First-principles data

## CuNiY2 in P21/m, No. 11
r2SCAN meta-GGA results
mean distance from the Cu site to its 9 nearest neighbours: 2.857 Å

## CuSn2Bi in P21/m
DFT (PBEsol) results
mean distance from the Cu site to its 9 nearest neighbours: 2.908 Å